First-principles data

r2SCAN+U gives HfMoO4 (I41/a) a volume per atom of 10.5 Å³/atom.

r²SCAN gives MoMn$_{2}$ (P6$_{3}$/mmc, #194) a shear modulus G of 102 GPa and a modulus of elasticity in tension of 232 GPa.

HSE gives LaYO$_{3}$ (R-3, #148) a calculated electronic band gap of 5.46 eV.

r2SCAN+U gives Cu$_{2}$GeSiO$_{6}$ (Pmma, #51) a compression modulus of 51 GPa.

r²SCAN predicts that Th$_{3}$Se$_{2}$S (Immm, #71) has a ρ$_{calc}$ of 9.69 g/cc, an energy relative to competing phases of 8 meV per atom, a cohesive energy (E$_{coh}$) of 6.13 eV atom⁻¹ and a density of states at the Fermi level of 0.70 per eV per atom.

r²SCAN gives NaNd$_{2}$Ir$_{3}$O$_{11}$ (Pn-3, #201) a ρ$_{calc}$ of 8.59 g/cc, an energy relative to competing phases of 45 meV per atom and a density of states at the Fermi level of 0.20 per eV per atom.

r²SCAN gives Ti$_{3}$CrC (C2, #5) a magnetic moment of 0.00 μB per atom.

r2SCAN+U+rVV10 gives YFeAsO6 (Pna21) a heat of formation of -2.12 eV atom⁻¹.

r²SCAN gives Mn$_{2}$IrPt (Cmmm, #65) a volume per atom of 14.2 Å³/atom.

r2SCAN+U predicts that Cu$_{3}$PdO$_{4}$ (Pmmm, #47) has a heat of formation of -0.77 eV atom⁻¹.

r²SCAN gives Mg3Si9B36C (R3m) a heat of formation of -0.14 eV atom⁻¹.

r²SCAN gives the (101) surface plane of TlAg$_{2}$AsS$_{4}$ (I-42m, #121) (remark: may be polar) a specific surface energy of 0.30 J/m^2.

r2SCAN+rVV10 predicts that SbBr (P2$_{1}$/m, #11) has a volume per atom of 33.1 Å³/atom.

a test of r2SCAN+U's magnetic order (no splitting calculated) gives FeSbO4 (P21/c) an average altermagnetic spin splitting (HSE06) of 0.000 eV.

r²SCAN predicts that Sc2Fe3Co (P63/mmc) has a magnetic moment of 1.15 μB per atom.

r2SCAN+rVV10 gives PdCu2Sb2 (P63/mmc) a magnetic moment of 0.00 μB per atom.

r2SCAN+rVV10 gives LuMgTiH$_{7}$ (P2$_{1}$/c, #14) a volume per atom of 8.2 Å³/atom.

r²SCAN predicts that LaVAs$_{2}$ (P4/nmm, #129) has a heat of formation of -1.07 eV atom⁻¹.

HSE gives Ba2YBiO6 (C2/m) a calculated smallest valence-to-conduction band separation at the same k-point of 3.82 eV.

r2SCAN+U predicts that AuHfTiO5 (P21/c) has a calculated electronic band gap of 1.39 eV.

r2SCAN+rVV10 gives BaSr2PbO (P4/mmm) a heat of formation of -1.66 eV atom⁻¹.

r²SCAN gives Ni$_{5}$CuSbSe$_{2}$ (I-4m2, #119) a calculated electronic band gap of 0.00 eV.

r²SCAN predicts that Sc$_{3}$Sn$_{4}$B (P-1, #2) has a magnetic moment of 0.00 μB per atom.

r²SCAN gives Sr2Gd2O5 (P4/mmm) a ρ$_{calc}$ of 6.02 g/cc, an energy relative to competing phases of 258 meV per atom and a cohesive energy (E$_{coh}$) of 6.00 eV atom⁻¹.

r²SCAN gives the (11-21) surface plane of Co$_{2}$NiIr$_{3}$ (P-62m, #189) a specific surface energy of 2.56 J/m^2.

r²SCAN gives Mn2Co4AlSi (P4/mmm) a heat of formation of -0.44 eV atom⁻¹.

r²SCAN gives TaNi$_{3}$Si (Imm2, #44) (spin-paired calculation) a heat of formation of -0.48 eV atom⁻¹.

r²SCAN gives Sc3B4C (C2/m) a cohesive energy (E$_{coh}$) of 6.33 eV atom⁻¹ and a density of states at the Fermi level of 0.303 per eV per atom.

r²SCAN predicts that CoNiSi (Pnma, #62) has a heat of formation of -0.42 eV atom⁻¹.

r²SCAN gives the (001) surface plane of BaTi$_{2}$Bi$_{2}$ (I4/mmm, #139) a specific surface energy of 0.53 J/m^2.

r²SCAN predicts that Ti$_{3}$WN$_{6}$ (P6$_{3}$/mcm, #193) has a heat of formation of -0.93 eV atom⁻¹.

r²SCAN predicts that Ca$_{3}$RuO$_{6}$ (R-3, #148) has a magnetic moment of 0.20 μB per atom.